DFT results

| compound | space group | system | method | remark | result |
|---|---|---|---|---|---|
| 4H-silicon carbide | - | substitutional Hf on the C site (HfC), lattice site of multiplicity 2 and Wyckoff letter b, bonded to 4 Si, bond lengths averaging 1.88 Å | r2SCAN with HSE06 band edges | spin-orbit coupling matters here, and is left out; less sure for a partly filled d or f shell; the host's gap may be too narrow | (2+/+) thermodynamic transition level above the valence band edge 2.00 eV; (2+/+) thermodynamic transition level below the conduction band edge 1.14 eV; (+/0) thermodynamic transition level above the valence band edge 2.38 eV; (+/0) thermodynamic transition level below the conduction band edge 0.76 eV; (0/−) thermodynamic transition level above the valence band edge 3.01 eV; (0/−) thermodynamic transition level below the conduction band edge 0.13 eV |
| titanium disilicide | Cmcm | chemical (antisite) disorder, chemical long-range order 0.75 on a scale from 0 for random to 1 for ordered | PBEsol | - | r.m.s. atomic displacement √⟨u²⟩ relative to the lattice sites 0.30 Å; largest principal strain against the perfect crystal at equal volume (in any cell, uncertain by up to 2 points) 2.9 % |
| H$_2$O adsorbed on bare tetragonal SrTiO$_3$(001) with SrO termination | - | coverage 0.83 per nm², reacted: split into OH (on Sr) and H (on O), 1 O-H bond opened | r2SCAN+rVV10 | the real surface's reconstruction is left out; other products may be lower | reactive adsorption energy from the gas (negative if exothermic) -1.47 eV |
| alpha-SnO | P4/nmm | interstitial Co, with the pure elements as reservoirs | r2SCAN+rVV10 with HSE06 band edges | an unsure finite-size correction; a lower state may be missing; not checked against measurements | E$_{form}$ (E$_F$ at midgap) 2.18 eV; defect charge state q (E$_F$ at midgap) 1 e |
| oxidative addition reaction PtCl2(CO)2 + SiH4 → PtH(SiH3)Cl2(CO)2 in the gas phase | - | - | PW6B95-D3(BJ)//ωB97X-D3(BJ) | the same calculation in ωB97M-V missed its lab check on activation energies | activation enthalpy at 298 K relative to the separated reactants on the singlet surface 91.2 kJ mol⁻¹ |
| dipolar dissociation (DD) channel e⁻ + ZrCl$_2$Br$_2$ → Cl⁻ + [ZrClBr$_2$]⁺ + e⁻ (gas phase) | - | - | PBE0-D3(BJ)//ωB97X-D3(BJ) | not checked against measurements | thermochemical threshold at 0 K 9.02 eV |
| a-In–Ga–Zn–O with cation ratio In:Ga:Zn = 5:1:3 | - | O atom (bonded to 2 In and 2 Zn; 3.62 Å from the defect) at interstitial H (charge +1; as a hydroxyl; nearest metals Zn at 2.3 Å, In at 2.6 Å, In at 2.7 Å, In at 2.8 Å and In at 2.9 Å) | r2SCAN | not checked against measurements; a learned potential made the glass; without the cell's charged background, about 0.2 eV higher per unit of positive charge; with the core hole its sign may differ | initial-state O 1s core-level binding energy shift relative to the O average in the defect-free film -0.04 eV; initial-state oxygen 1s core-electron binding energy minus that of the same atom without the defect -0.04 eV |
| hydroxylated α-Al2O3(0001), with 5.1 terminal OH and 5.1 bridging OH per nm² | - | reaction O-H* + SiMe3(NMe2) → O-SiMe3* + HNMe2 (first ligand exchange), 1.37 nm² surface cell | r2SCAN+rVV10 | - | q$_{Bader}$ of the reacting O atom at the TS -1.56 e; q$_{Bader}$ of the reacting H atom at the TS 0.54 e; q$_{Bader}$ of the reacting Si atom at the TS 2.98 e; q$_{Bader}$ of the reacting N atom at the TS -1.40 e |